DFT results

At the DFT-PBE level, rock salt hafnium(III) nitride shows an a-axis lattice constant of 4.544 Å, a calculated density of 13.63 g/cm³, a mean nearest-neighbour (NN) spacing of 2.272 Å and a smallest separation between any hafnium atom and another atom of 2.272 Å. When it is measured, a = 4.51 Å (cubic, combustion-synthesized powder) and the density is 14 g/cm³ (theoretical density). According to DFT-r2SCAN, tetragonal SnSe (tin(II) selenide) (P42/mmc) has a computed electronic band gap of 0.00 eV. Experiment gives SnSe (phase not stated) a band gap of 0.9 eV (indirect, bulk).